Calculated properties

Within r2SCAN, MgPbZrHfO6 (I-4, No. 82) (remark: doubtful: it includes the strain energy of another functional's geometry) is found to have a ΔEf of -2.99 eV atom⁻¹.
Within r2SCAN, the V-Pd-Zn compound V3PdZn8 (P4/mmm, No. 123) (remark: not the ground state; doubtful: it includes the strain energy of another functional's geometry) is found to have a ΔEf of -0.11 eV atom⁻¹.
Measurements on Ru (P63/mmc) find a bulk modulus of 320.8 GPa (300 K). Ru (Fm-3m, No. 225) was studied in CHGNet 0.3.0 (machine-learned potential), where its incompressibility equals 284 GPa.
the Ti-Mn-Sn compound Ti5MnSn5 (Immm, No. 71) was studied in PBE, where its cell length a equals 5.745 Å, its cell parameter along the b axis equals 9.117 Å and its c lattice constant equals 16.47 Å.
the Au-In-Sn compound AuInSn2 (P-6m2, No. 187) was studied in LDA, where its volume equals 24.9 Å3/atom.
CdZn2Se3 (P3m1) (+1.5% uniaxial strain along [11-20], other dimensions held) was studied in r2SCAN, where its electron effective mass m* equals 0.11 m_0.
When TiC (Fm-3m) is measured, the Poisson's ratio is 0.19 (ceramic, 298 K, hot-pressed, pulse echo overlap), the longitudinal speed of sound is 10.03 km/s (298 K), the transverse speed of sound is 6.1 km/s (ceramic, 96% dense, pulse-echo ultrasonic) and the Debye temperature is 845 K (calorimetric, per gram-atom basis, average or preferred value, low-temperature heat capacity). Within LDA, rock-salt TiC (Fm-3m) is found to have a νH of 0.215, a vL (polycrystal) of 10.38 km/s, a transverse elastic wave velocity in the polycrystal of 6.252 km/s and a Debye temperature from elastic constants of 964.1 K.
Within PET-MAD-S 1.6+D3(BJ) (machine-learned potential), Sc2GaAl2N5 (scandium gallium aluminum nitride) (C2/m, No. 12) is found to have a minimum optical phonon frequency ω_min at the Γ point (imaginary modes negative) of 113.8 1/cm.
WOS (P-6m2, No. 187) was studied in rev-vdW-DF2 (remark: without LO-TO splitting), where its highest optical phonon frequency at Γ equals 676 1/cm.
Within mBJ, LiBiZr2O6 (lithium bismuth zirconium oxide) (P4/mmm, No. 123) is found to have an electron effective mass m* of 0.64 m_0.
AgCu2Sn (R-3m) (at 1.5 GPa) was studied in r2SCAN, where its mean density of states in a window of roughly ±0.2 eV centred on EF equals 0.215 states/eV per atom.
Within MACE-MPA-0 (machine-learned potential), Rb2TaNbO6 (P4/mmm) is found to have a ΔEf of -2.61 eV atom⁻¹.